First-principles data

* the gas-phase dissociation SiHFClBr → SiHFCl + Br: r2SCAN-D4//ωB97X-D3(BJ) (remark: not checked against measurements) bond strength (BDE, 0 K) 4.03 eV
* the gas-phase dissociation InMe(SiMe3) → In(SiMe3) + CH3: CCSD(T)//ωB97X-D3(BJ) (remark: not checked against measurements) bond strength (BDE, 0 K) 1.38 eV
* gas-phase dissociation GeCl2(OEt) → GeCl2 + OEt: r2SCAN-D4//ωB97X-D3(BJ) (remark: not checked against measurements; a structure keeps a stray imaginary mode) bond strength (BDE, 0 K) 1.69 eV
* unimolecular decomposition of TaFCl(g) to TaCl(g) and F(g): ωB97M-V//ωB97X-D3(BJ) (remark: not checked against measurements; includes a large, rough spin-orbit shift; a ground state's spin is unsure) bond strength (BDE, 0 K) 6.45 eV
* the gas-phase dissociation MoHF2 → MoF2 + H: PBE0-D3(BJ)//ωB97X-D3(BJ) (remark: not checked against measurements) bond strength (BDE, 0 K) 2.59 eV
* gas-phase dissociation GeH2(py) → GeH(py) + H, py: pyridine: PBE0-D3(BJ)//ωB97X-D3(BJ) (remark: not checked against measurements) bond strength (BDE, 0 K) 2.71 eV
* BCl2(NCO)(g) dissociating to BCl2(g) and NCO(g): PBE0-D3(BJ)//ωB97X-D3(BJ) (remark: not checked against measurements) bond strength (BDE, 0 K) 5.62 eV
* unimolecular decomposition of AuBr2(g) to AuBr(g) and Br(g): B2GP-PLYP-D3(BJ)//ωB97X-D3(BJ) (remark: not checked against measurements) bond strength (BDE, 0 K) 2.19 eV